Formula & Symmetry & System & Functional & Remark & Result & expt. \\
\hline
MgCd3Zn2O6 & P3m1 & neutral O vacancy (site 4 of 6), 36-atom cell & LAK & - & calculated largest energy gap near the Fermi level 0.238 eV; calculated highest occupied to lowest unoccupied eigenvalue gap 0.238 eV & - \\
In3Ga3PAs5 & Pmm2 & neutral arsenic vacancy (VAs) (site 1 of 3), 24-atom cell & HSE06 & - & calculated largest energy gap near the Fermi level 0.315 eV; calculated highest occupied to lowest unoccupied eigenvalue gap 0.000 eV & - \\
ordered KTa0.5Nb0.5O3 & C2 & - & mBJ & - & calculated largest energy gap near the Fermi level 2.806 eV; calculated highest occupied to lowest unoccupied eigenvalue gap 2.806 eV & KTa0.5Nb0.5O3 (alloy): band gap = 3.6 eV \\
Li2KAgF4 & I-4 & mercury substitutional on potassium (HgK), 1 in 4 & PBE & doubtful: the moment doesn't fit the electron count, so bands are partly filled on this k-mesh & calculated largest energy gap near the Fermi level 2.536 eV; calculated highest occupied to lowest unoccupied eigenvalue gap 0.000 eV & - \\
ordered Ga0.6Al0.4As & Cm & silicon substitutional on arsenic (SiAs) (site 4 of 5), 1 in 15 & PBE & - & calculated largest energy gap near the Fermi level 0.498 eV; calculated highest occupied to lowest unoccupied eigenvalue gap 0.000 eV & Ga0.6Al0.4As (alloy, F-43m): band gap = 1.92 eV (film, 296 K, band-edge photoluminescence peak energy, composition by AES) \\
Li6MgCl8 & I4/mmm & - & HSE06@PBE & - & calculated largest energy gap near the Fermi level 7.575 eV; calculated highest occupied to lowest unoccupied eigenvalue gap 7.575 eV & - \\
ordered In0.5Al0.5N & I-42d & neutral interstitial aluminum (Al_i), 32-atom cell & PBE & - & calculated largest energy gap near the Fermi level 1.471 eV; calculated highest occupied to lowest unoccupied eigenvalue gap 0.000 eV & In0.5Al0.5N (alloy, wurtzite, P63mc): optical gap = 2.56 eV (film, sputtered on sapphire, degenerate n-type 10^20-10^21 cm-3, Burstein-Moss shifted) \\
ordered AgBr0.5I0.5 & R3m & - & HSE06@PBE & - & calculated largest energy gap near the Fermi level 2.108 eV; calculated highest occupied to lowest unoccupied eigenvalue gap 2.108 eV & - \\
ordered Si0.5Ge0.5 & P3m1 & neutral germanium on the silicon site (GeSi), 36-atom cell & HSE06 & - & calculated largest energy gap near the Fermi level 1.167 eV; calculated highest occupied to lowest unoccupied eigenvalue gap 1.167 eV & Si0.5Ge0.5 (alloy, amorphous): optical gap = 1.45 eV (film, hydrogenated a-Si,Ge:H, about 50 at.% Ge, glow discharge, Tauc plot) \\
β-Ga2Se3 & Cc & Ge substituting for Ga (site 1 of 2), 25% Ge & r²SCAN & - & calculated largest energy gap near the Fermi level 0.777 eV; calculated highest occupied to lowest unoccupied eigenvalue gap 0.000 eV & undoped Ga2Se3 (β, Cc): band gap = 1.96 eV (300 K, indirect, electroabsorption) \\
alpha-KHF2 & - & - & LDA & - & calculated largest energy gap near the Fermi level 6.837 eV; calculated highest occupied to lowest unoccupied eigenvalue gap 6.837 eV & - \\
ordered Ge0.75Si0.25O2 & Cmmm & nitrogen substitutional on oxygen (NO) (site 3 of 3), 1 in 16 & HSE06@PBE & - & calculated largest energy gap near the Fermi level 2.927 eV; calculated highest occupied to lowest unoccupied eigenvalue gap 2.927 eV; net spin magnetisation per cell 1 Bohr magnetons; largest local spin magnetic moment μ_spin 0.300 Bohr magnetons & - \\